{"compound": "gaseous Ni(CO)3(N2)", "system": "name: tricarbonyl(dinitrogen)nickel", "method": "B2GP-PLYP-D3(BJ)//ωB97X-D3(BJ)", "remark": "not checked against measurements; spin-contaminated", "adiabatic electron affinity EA_ad (anion fragments into a weakly bound complex) [eV]": 0.25, "VDE of the anionic complex of weakly interacting fragments [eV]": 1.00}
{"compound": "gaseous TiF3(NHMe2)", "system": "name: (dimethylamine)trifluorotitanium", "method": "ωB97M-V//ωB97X-D3(BJ)", "remark": "not checked against measurements; a ground state's spin is unsure; spin-contaminated", "adiabatic electron affinity [eV]": 0.06}
{"compound": "gaseous Ru(O2CH)2", "system": "name: bis(formato)ruthenium", "method": "PBE0-D3(BJ)//ωB97X-D3(BJ)", "remark": "not checked against measurements; a ground state's spin is unsure", "adiabatic electron affinity [eV]": 1.24, "VDE of the anion [eV]": 1.35}
{"compound": "gaseous SiH2(dmp)", "system": "name: (3-dimethylaminopropyl)dihydridosilicon", "method": "ωB97M-V//ωB97X-D3(BJ)", "remark": "not checked against measurements", "adiabatic electron affinity [eV]": 1.22}
{"compound": "gaseous HCOF", "system": "name: formyl fluoride", "method": "PBE0-D3(BJ)//ωB97X-D3(BJ)", "remark": "not checked against measurements; the ion is at best metastable", "adiabatic electron affinity [eV]": -0.52, "VDE of the anion [eV]": 0.88}
{"compound": "gaseous Rh(cod)", "system": "name: (1,5-cyclooctadiene)rhodium", "method": "r2SCAN-D4//ωB97X-D3(BJ)", "remark": "not checked against measurements; a ground state's spin is unsure", "adiabatic electron affinity [eV]": 0.10, "VDE of the anion [eV]": 0.32}
{"compound": "gaseous nBu", "system": "name: butyl radical", "method": "ωB97M-V//ωB97X-D3(BJ)", "remark": "the ion is at best metastable", "adiabatic electron affinity [eV]": -0.03}
{"compound": "gaseous C6H4F (SMILES Fc1[c]cccc1)", "method": "ωB97M-V//ωB97X-D3(BJ)", "remark": "not checked against measurements", "adiabatic electron affinity [eV]": 1.78}